Computed values

clean Si(001)-2×1, band of the As-H stretch of AsH2 bonded to Ge (the lower in wavenumber of 2 such; one mode per cell) at the reacting site after the step AsH3(g) → AsH2* + H* (at neighbouring atoms of two dimers in one row (bare Ge and bare Ge)), 2.4 nm² cell | rev-vdW-DF2 (remark: the product may have lower forms) | mean length of the stretching bonds 1.543 Å
amorphous SiO2 with 4.1 OH per nm², band of the O-H stretch of OH bonded to Hf and Si (one mode per cell) at the reacting site before the step O-H* + (O)2HfCl2* → (O)3HfCl* + HCl (earlier: HfCl4 binds at O-H and loses Cl as HCl, then the grafted group loses Cl as HCl to another O-H), 1.5 nm² cell | PBEsol (remark: one small patch, and a learned potential made the glass) | mean length of the stretching bonds 0.986 Å
amorphous Si₃N₄ surface terminated with 4.3 NH₂ and 4.3 NH groups per nm², band of the antisymmetric N-H stretch of weakly hydrogen-bonded NH2 bonded to Si (mixed with the symmetric N-H stretch of hydrogen-bonded NH2 bonded to Si; one mode per cell), 1.2 nm² supercell | r2SCAN+rVV10 (remark: one small patch, and a learned potential made the glass) | mean length of the stretching bonds 1.016 Å | Cartesian force constant between the bond's two atoms (along the bond) 39.9 eV/Å² | share of the named motion in the band 67 % | hydrogen-bond length from H to N 2.34 Å